IrAl (CsCl prototype), Σ3 (112)[1-10] symmetric tilt grain boundary, Sn on Ir site (one impurity atom per 0.88 nm²) was studied in GGA-PBEsol (remark: not checked against measurements), where its ΔE_seg for the lowest-energy segregation site, bulk IrAl substitutional reference (negative = attractive) equals -1.48 eV.